First-principles data

| Formula | System | Method | Remark | Electron affinity (EA) [eV] |
|---|---|---|---|---|
| Hf₃ZrSe₄Te₃S | 2D slab | HSEsol | doubtful: the step to a band edge, which was taken from another method's bands, may not hold here | 5.03 |